Simulation summary

Crystal  Symmetry  Case  Theory  Result
Ti2ON  P4/mmm  -  r²SCAN  average 700–1350 nm optical absorption per particle volume for a small spherical nanoparticle in water 1.44 μm² per μm³; average 400–700 nm optical absorption per particle volume for a small spherical nanoparticle in water 47.1 μm² per μm³
Nb₃MoSe₂S₆  Imm2, No. 44  -  r²SCAN  photon-energy span of the hyperbolic band 0.00 eV; chroma in the L*a*b* color space 6; lightness L* 65; color coordinate a* -1; CIE 1976 colour parameter b* -6; minimum ħω_p over polarizations 0.75 eV
Sr2CuGa3  P6/mmm  -  r²SCAN  mean atomic volume 25.0 Å3/atom
Sr₃Se₂S  Cc, No. 9  temperature: 300, grain: 20  GGA-PBEsol  phonon contribution to the thermal conductivity along c at 300 K (Peierls–Boltzmann equation, GGA-PBEsol) 2.48 W/(m K)
Cu₂MgSiTe₃S(110) surface  Cm, No. 8  -  r2SCAN+rVV10  surface energy 0.53 J m⁻²
Li₃MgAu₂(0001) surface  P3̄m1, No. 164  -  r²SCAN  surface energy 0.63 J m⁻²
YCd₄  Imma, No. 74  -  r2SCAN+rVV10  mean atomic volume 22.7 Å3/atom
CaIn₂Bi₂  P6₃/mmc, No. 194  -  r2SCAN+rVV10  computed bandgap energy 0.00 eV